DFT results

Task: estimate the r2SCAN result for hcp-Ti symmetric tilt GB, GB plane (11-25), tilt axis [1-100] (remark: not checked against measurements; r2SCAN puts another bulk phase lower; a lower structure may exist; the work of separation may be too high; may not be converged; may depend on the cell's size; the boundary is a wide layer).
Answer: work of separation 3.68 J/m²

Q: What does PBEsol give for the fcc Rh(111)/Rh(111) interface with 7.1 × 10¹⁴ B atoms/cm² between the two sides (listed from the bottom up, close-packed rows parallel, the two leads twinned) (remark: the same calculation in r2SCAN missed its lab check; an idealized interface)?
A: The work of separation (at the weakest cut) is 4.49 J/m².